Q: What does revPBE give for a bismuth-on-tin substitution (next to 6 Te) in GeSeSn2Te2 (space group P3m1, No. 156) (on 1 of 8 sublattice sites)?
A: The theoretical HOMO-LUMO energy gap ΔE_HL is 0.000 eV.